r2SCAN+rVV10 gives a surface O atom (bonded to 2 Hf, and to Si of the adsorbate; 0.1 Å above the adsorbate-free surface's top heavy atom) beside reacted Si(OEt)4 (split into C6H15O3Si (on Hf and O) and C2H5O (on Hf)) on bare monoclinic HfO2(001) (coverage 0.95 per nm²) (remark: the surface is metastable, as it has a lower form; other products may be lower) a smallest bonded O–Hf distance of 2.07 angstrom, a max. O-Hf bond distance of 2.60 angstrom and a bond length between surface O and adsorbate Si of 1.59 angstrom.

r2SCAN+rVV10 gives the reaction O-InEt2* + O3 → O-InEt(OOOEt)* (oxidant's insertion; following O-H* + InEt3 → O-InEt2* + C2H6; the grafted In is bonded to one O and one OH of the surface) on α-cristobalite SiO2(101) with 4.9 single silanols per nm² (1.63 nm² cell) (remark: not checked against measurements; an electron probably moves on adsorption; its electronic state is in doubt; one determinant describes ozone poorly; the surface has already gained unpaired spins) an activation barrier relative to the adsorbed state of 0.16 eV.

r2SCAN predicts that In (I4/mmm) (body-centred tetragonal structure, in shear on (011) along [111̄], other stresses relaxed) (remark: in r2SCAN the structure is unstable, or nearly so, even before it's strained) has a strain energy at 4.8% shear strain of 0.7 meV/atom.

r2SCAN with HSE06 band edges gives a substitutional iridium atom in c-Si (remark: unreliable, as a larger cell changes the relaxation energy greatly) a structural relaxation energy after a defect of charge 0 captures a hole of 0.22 eV.

RPBE on r2SCAN geometries predicts that amorphous W₃₆Si₁₄N₅₀ with one W atom replaced by B (averaged over the different sites) (remark: not checked against measurements; a learned potential made the glass) has a substitutional formation energy referenced to bulk B and bulk W of -0.36 eV.

rev-vdW-DF2 predicts that the band of the Al-O stretch of O bonded to Al and Mo (mixed with the Mo-O stretch of O bonded to Al and Mo; one mode per cell) at the reacting site after the step MoO2Cl2 → MoO2Cl* + Cl* on bare (101̄0) facet of AlN (0.9 nm² per periodic cell) (remark: the product may have lower forms) has a harmonic vibrational frequency of 647 1/cm.

rev-vdW-DF2 predicts that Si on one Ti site at a depth of 5.1 Å in Si/Ti-terminated TiSi(210) (unit-cell axes b < c < a) has a height h of Si above the top atoms of the bare surface of -5.43 angstrom, a Δr(Si) relative to the lattice site of 0.54 angstrom, a shortest distance from the Si atom to another Si atom of 2.30 angstrom, a r(Si–nearest Ti) of 2.77 angstrom, a net charge on silicon (Bader partitioning) of -0.08 e and a largest atomic displacement in the host lattice of 0.20 angstrom.

HSE06 on r2SCAN geometries gives a Zn atom (bonded to 4 O; 3.82 Å from the defect) at an O vacancy with one H 3.8 Å away (charge -1; as H on metal; the missing O was bonded to 1 In, 1 Ga and 2 Zn; the metals nearest to the vacant site are Zn at 1.6 Å, In at 1.6 Å, Zn at 2.1 Å, Zn at 2.4 Å and Ga at 2.9 Å) in amorphous In-Ga-Zn oxide (In:Ga:Zn = 1:1:4) (remark: such values missed their lab check; a learned potential made the glass; it may ionize in a larger cell; metals trap two of the electrons, and in HSE06 such forms are almost never as stable as charge +1) a ⁶⁷Zn quadrupole coupling constant (C_Q) of -15.7 MHz.

RPBE//rev-vdW-DF2 gives the reaction CH3CH* → CH3* + CH* on Ir(100) a transition-state energy relative to the adsorbed reactant of 1.26 eV.

HSE06 gives an In dangling bond (backed by two P and one O) with added OH near the interface of HfO2 on In-terminated InP(001) (in InP, 1.0 Å from the lower cation-terminated InP(001)/HfO₂ interface (no. 2)) (remark: one site in one model; the site was built around H, so may be tight; a lower structure may be missing; the passivant also bonds to other atoms; its depth differs with its charge; not checked against measurements) an OH binding energy (positive = bound), free-radical reference, Fermi level at the top of the InP valence band of 1.72 eV, a binding energy of OH relative to the free radical (positive = bound), Fermi energy at the InP gap centre of 2.38 eV and a binding energy (positive if bound) relative to a free OH radical, Fermi level at the CBM of InP of 3.04 eV.

optB88-vdW//rev-vdW-DF2 predicts that the dissociation of adsorbed CH₃CH(CH₃)OH to adsorbed CH₃CH(CH₂)OH and H on Rh(111) with 1.9 preadsorbed acetylacetonate ligands per nm² (1.57 nm² cell, acac: acetylacetonate) (remark: the same calculation in rev-vdW-DF2 missed its lab check on clean surfaces' barriers) has a transition-state energy relative to the adsorbed reactant of 0.90 eV.

r2SCAN with HSE06 band edges + a hydrogenic model with r2SCAN's band mass gives tellurium replacing arsenic in Al₈SbAs₇ (F4̄3m) (site 24g of an ordered alloy, 4 Al neighbours, ⟨d⟩ = 2.47 Å) (remark: this method missed its lab check) a (+/0) defect level above the top of the valence band of 1.62 eV and a (+/0) defect level below the bottom of the conduction band of 0.03 eV.